{"compound": "tetragonal La2Pt3Zn4In", "space_group": "P-4m2", "method": "r²SCAN", "number of 3d electrons per zinc atom in filled states": 10, "mean energy of the filled zinc 3d states measured from the Fermi level [eV]": -7.44, "number of 5s electrons per indium atom in filled states": 1.4, "mean energy of the filled indium 5s states measured from the Fermi level [eV]": -6.08, "number of 5p electrons per indium atom in filled states": 2.7, "mean energy of the filled indium 5p states measured from the Fermi level [eV]": -3.07}